{"compound": "orthorhombic GeS", "space_group": "Pnma", "system": "sheet, 2 layers", "method": "LDA", "cleaving energy [J/m2]": 0.50}